Calculated properties

Compound, Space group, System, Functional, Volume [Å³ per atom]
ordered MgSe0.5Te0.5, #156, at 6 GPa, GGA-PBEsol, 26